r2SCAN+rVV10 predicts that a C atom (in C16H41HfN4; bonded to 2 H, N and C; C-N 1.49 Å, C-C 1.51 Å; one of 3 alike) of reacted Hf(NEt2)4 (turned into C16H41HfN4 (with H from the slab, on O)) on SiO₂ (amorphous, 4.1 surface OH per nm²) (coverage 0.34 per nm²) (remark: one small patch, and a learned potential made the glass; the surface is metastable, as it has a lower form; other products may be lower) has a length of the shortest carbon–hydrogen bond of 1.09 angstrom, a length of the longest carbon–hydrogen bond of 1.10 angstrom and a height h above the top non-H atom of the adsorbate-free slab of 3.4 angstrom.
r2SCAN+rVV10 predicts that a C atom (in C8H8O2Ru; bonded to 2 H and 2 C; one of 2 alike) of reacted tricarbonyl(1,3-cyclohexadiene)ruthenium (split into C8H8O2Ru (on Ru) and CO (on Ru)) on bare Ru(0001) (coverage 0.99 per nm²) (remark: other products may be lower) has a length of the shortest carbon–hydrogen bond of 1.09 angstrom, a length of the longest carbon–hydrogen bond of 1.10 angstrom, a shortest C–C bond length of 1.51 angstrom, a largest bonded C–C distance of 1.54 angstrom and a height h above the top non-H atom of the adsorbate-free slab of 4.3 angstrom.